Simulation summary

compound	symmetry	theory	result
monoclinic SnAu7	C2/m	DFT (r2SCAN)	worst-axis resistivity scaling figure of merit ρ0 × λ 12.3 ×10⁻¹⁶ Ω m²
orthorhombic Pt6Ni5Mo	Cmmm	DFT (r2SCAN)	worst-axis resistivity scaling figure of merit ρ0 × λ 12.9 ×10⁻¹⁶ Ω m²; current spin polarisation P 13 %